We ran LAK on r2SCAN geometries on an O atom (bonded to 3 In and 1 Zn; 3.37 Å from the defect) at an O vacancy (charge +2; the missing O was bonded to 3 In and 1 Ga; nearest metals Ga at 2.1 Å, In at 2.3 Å, In at 2.4 Å, In at 2.5 Å and Zn at 3.1 Å) in amorphous InGaZnO4 (remark: such values missed their lab check; a learned potential made the glass; includes a lasting rearrangement of the glass) and found that its quadrupole coupling C_Q of ¹⁷O is -3.35 MHz.